Computed values

DFT-r2SCAN run on Ca2CrRe2O12 (space group Pbcn) finished: enthalpy of formation = -2.26 eV per atom